Calculated properties

When the reaction Sn(CF3COO)4* + 4 H* (on O) → Sn vacancy holding 4 H + Sn(CF3COO)4(g) at a top Sn atom (originally bonded to 5 O) on uncovered (110) surface of SnO2 in the rutile structure (1.29 nm² surface cell) is calculated with r2SCAN+rVV10 (remark: not checked against measurements; a state may be metastable; crowded by its periodic images; sensitive to the slab's thickness), the energy change on desorption of the etch product is 4.10 eV.
When interstitial Rh in amorphous Ga2O3 (q = +2 e, averaged over the simulation cells) is calculated with r2SCAN+rVV10 on r2SCAN geometries (remark: not checked against measurements; a learned potential made the glass; may be too low, as a lower state was found), the barrier for 10 Å migration out of its deepest site is 3.32 eV.
We ran LDA on (Lu, F) co-doped rutile TiO2 with 1 Lu replacing Ti and 1 F replacing O in 16 formula units (lowest-energy configuration found, relaxed at zero stress, space group Cm, ideal rutile axes a ≤ b, single domain, clamped, 0 K) (remark: the same calculation in r2SCAN+rVV10 missed its lab check; the rutile cell can't hold a distortion that may lower it; the cell is polar, so this may be a frozen ferroelectric's response; undoped rutile TiO2 comes out much too soft) and found that its secant permittivity along c between ±1 MV/cm is 278, its P_ind (1 MV/cm, c axis, stiffer polarity) is 24.05 μC cm⁻², its U_stored (1 MV/cm, E ∥ c, stiffer polarity) is 9.05 J/cm³, its dielectric polarization induced by a c-axis bias of 1 MV/cm of the softer polarity is 24.92 μC cm⁻² and its energy storage density at 1 MV/cm in the softer direction along the c axis is 9.52 J/cm³.
We ran RPBE//rev-vdW-DF2 on the balanced reaction W(CO)6(g) + 12 H2(g) ⟶ W(s) + 6 H2O(g) + 3 C2H4(g) (remark: this method missed its lab check, putting depositions too far uphill) and found that its electronic energy of reaction is -4.62 eV, its free energy change of the reaction at 200 °C, 1 bar of each gas is -0.87 eV, its free energy change of the reaction at 300 °C, 1 bar of each gas is -0.50 eV and its free energy change of the reaction at 400 °C, 1 bar of each gas is -0.09 eV.
We ran r2SCAN on a Ge dangling bond (backed by two O and one Ge) with added NH2 near the interface of GeO2 on Ge(001) (model 2) (1.2 Å into the amorphous GeO2 from interface 1) (remark: one site in one model; the site was built around H, so may be tight; a lower structure may be missing; its depth differs with its charge; not checked against measurements) and found that its passivation reaction energy (negative if exothermic) exchanging atoms with N2 molecules and H2 molecules at a Fermi level at mid-gap of Ge is -1.94 eV and its energy of passivation by NH3 with elimination of 1/2 H2 (E_F midway between the Ge VBM and CBM, negative if exothermic) is -0.95 eV.
We ran r2SCAN-D4/SMD//B3LYP-D4 on the aqueous oxidation of the Ge-S bond of GeH2(OH)-SGeH3 (a cluster model of GeS2) by H2O2 (3 further explicit waters, etchant at 1 mol/L, a second alternative to the lowest path found, multistep oxidation) (remark: this method missed its lab check; rough, as a constrained structure stands in for a saddle) and found that its effective activation Gibbs energy at 25 °C (maximum rise above the lowest preceding minimum, reactants included) is 87.9 kJ/mol.
We ran rev-vdW-DF2 on Al(C2H5)2(2,4-pentanedionato) on the Al-terminated (10-11) facet of Ni2Al3 (acac: acetylacetonate) and found that its d_min(C–Al), adsorbate C to surface Al is 2.14 Å, its d_min(O–Al), adsorbate O to surface Al is 1.88 Å, its Al-C bond length of the adsorbed species is 1.98 Å, its longest C-C bond length in the adsorbate is 1.54 Å, its d_max(Al-O) within the adsorbate is 1.89 Å and its d_max(C-O) within the adsorbate is 1.49 Å.
We ran HSE06 on Ti on Hf's site next to interstitial H in HfO2 in Pca21 (in its lowest form at each charge) (remark: the supercell may bias an open shell's anisotropy; not checked against measurements) and found that its biaxial strain coefficient of the formation energy ((001) plane, tensile strain positive) in charge state -2, Fermi energy at the valence-band maximum is -12 meV/% and its dE_f/dε (uniaxial stress ∥ [100], tensile ε > 0, q = -2, E_F = E_VBM) is 54 meV/%.